First-principles data

| Compound | Theory | Remark | Result |
|---|---|---|---|
| Ge/Al0.875Ga0.125As on GaAs(110) | HSE06 with spin–orbit coupling | - | band offset VBM(Ge) − VBM(Al0.875Ga0.125As) 1.168 eV; computed bandgap of Ge 0.711 eV; computed bandgap of Al0.875Ga0.125As 1.961 eV |
| film of ScPtSb(110) [F-43m] on ZnSe(110) [F-43m] | r2SCAN+rVV10 | - | separation work 0.93 J/m2; shortest distance across the interface 2.43 angstrom; interface dipole -0.40 eV |
| film of CoPt(001) [P4/mmm] on PbS(100) [Fm-3m] | r2SCAN+rVV10 | this method failed a lab check: work of separation | separation work 1.94 J/m2 |
| LaYO3/BiIn0.5Y0.5O3 on BiIn0.5Y0.5O3(001) | a dielectric-dependent hybrid with spin–orbit coupling | - | band offset VBM(LaYO3) − VBM(BiIn0.5Y0.5O3) -0.754 eV; computed bandgap of LaYO3 6.888 eV; computed bandgap of BiIn0.5Y0.5O3 3.619 eV |
| film of CuAlO2(01-12) [R-3m] on BaSe(100) [Fm-3m] | r2SCAN+rVV10 | - | separation work 0.56 J/m2; shortest distance across the interface 2.71 angstrom; interface dipole 0.51 eV |
| Zn0.5625Cd0.4375S/ZnS0.8125Te0.1875 on ZnS0.8125Te0.1875(001) | HSE06 with spin–orbit coupling | - | band offset CBM(ZnS0.8125Te0.1875) − CBM(Zn0.5625Cd0.4375S) 0.505 eV; band offset VBM(Zn0.5625Cd0.4375S) − VBM(ZnS0.8125Te0.1875) -0.697 eV; computed bandgap of Zn0.5625Cd0.4375S 2.654 eV; computed bandgap of ZnS0.8125Te0.1875 2.461 eV |
| Ir(111)/LiYF4(112) (scheelite type) interface | r2SCAN+rVV10 | this method failed a lab check: a work of adhesion's change between two substrates | ideal work of separation (W_sep) 0.55 J/m2; work of adhesion (limited to the metal's work of cohesion) 0.55 J/m2; angle of contact 144 deg |
| P63/mmc SrIn2P2(10-10) on Pm-3m SrZrO3(110) | r2SCAN+rVV10 | - | separation work 0.81 J/m2; shortest distance across the interface 2.15 angstrom; interface dipole 0.22 eV |
| film of Ti2InN(0001) [P6_3/mmc] on MoTe2(0001) [P6_3/mmc] | r2SCAN+rVV10 | - | shortest distance across the interface 2.76 angstrom; interface dipole 0.52 eV |
| Pm-3m LaZn(100) on Fm-3m CaO(100) | r2SCAN+rVV10 | - | shortest distance across the interface 2.07 angstrom; interface dipole 2.47 eV |
| In0.75Ga0.25P/InP on InP(110) | HSE06 with spin–orbit coupling | - | band offset CBM(InP) − CBM(In0.75Ga0.25P) 0.046 eV; band offset VBM(In0.75Ga0.25P) − VBM(InP) 0.076 eV; computed bandgap of In0.75Ga0.25P 1.262 eV; computed bandgap of InP 1.384 eV |
| TiAl(101)/Ta2C(01−12) (anti-CdI2 type) interface | r2SCAN+rVV10 | - | ideal work of separation (W_sep) 3.50 J/m2; work of adhesion (limited to the metal's work of cohesion) 3.50 J/m2; angle of contact 45 deg; interface distance d_int 1.96 angstrom |